Calculated properties

* rhombohedral ordered GaAs0.5Sb0.5 [No. 160], neutral interstitial H (H_i), 32-atom supercell, referenced to the pure elements: PET-OMat-S (machine-learned potential) E_form 1.01 eV
* BiSb3SeTe5 [Cm], S substituting for Se, 1 in 4: PBE+D3(BJ) calculated energy gap between occupied and unoccupied states 0.017 eV
* (100) orthorhombic ordered Mg0.5Zn0.5F2 surface [No. 65], 12.9-Å-thick slab: optB88-vdW electron affinity χ 4.81 eV
* 1T-HfSe2 [No. 164], 2D form, 3-layer: PBE valence band maximum below the vacuum level 5.60 eV
* (110) bcc W surface, 6.7-Å-thick slab: WC DOS near E_F (about ±0.2 eV) 0.862 states/eV per atom
* trigonal ordered Ga0.625Al0.375As [No. 156], neutral missing Ga atom (v_Ga) (site 3 of 5), 48-atom supercell, referenced to the pure elements: PBEsol (remark: doubtful: it includes the strain energy of another functional's geometry) E_form 3.62 eV
* Ba4CdSnAs4 [Cm]: PBEsol formation energy per atom -0.90 eV per atom
* (010) monoclinic TaNbO5 surface [No. 11], 5.8-Å-thick slab: PBE electron affinity χ 3.83 eV
* (10-11) rhombohedral Ni3Au2 surface [No. 166], 4.7-Å-thick slab: EAM (force field) surface energy per unit area 1.38 J m-2
* Ga2GeSe [R3m], Cd substituting for Ga (next to 3 Ge and 1 Se), 1 in 32: PBE+D3(BJ) DOS near E_F (about ±0.4 eV) 0.174 states/eV per atom
* (100) orthorhombic ordered InP0.6Sb0.4 surface [No. 44], 6.5-Å-thick slab: r²SCAN surface energy per unit area 0.59 J m-2
* orthorhombic ordered Ge0.25Si0.75O2 [No. 47], neutral missing O atom (v_O) (site 3 of 4), supercell of 36 atoms: HSE06@PBE calculated width of the largest electronic gap close to E_F 4.657 eV, calculated energy gap between occupied and unoccupied states 4.657 eV
* orthorhombic SrTiO3 [No. 38], neutral missing Sr atom (v_Sr), 30-atom supercell, referenced to the pure elements: MACE-MPA-0+D3(BJ) (machine-learned potential) E_form 8.84 eV
* orthorhombic ordered Ge0.5Si0.5O2 [No. 47], Fe-on-Ge substitution (Fe_Ge) (site 1 of 2), 16.7% Fe substitution: PBEsol lattice parameter along the a axis 2.788 Å, lattice parameter b 6.076 Å, length of lattice vector c 6.089 Å, mean dopant–neighbour distance over the 6 closest atoms 1.848 Å, ΔV_atom/V_atom -0.596 %
* (010) orthorhombic CaMgSi surface [No. 62], 6.6-Å-thick slab: r²SCAN (remark: doubtful: it includes the strain energy of another functional's geometry) surface energy per unit area 1.12 J m-2
* hexagonal Ga3V3N8 [No. 174]: AM05 (remark: doubtful) DOS near E_F (about ±0.4 eV) 0.151 states/eV per atom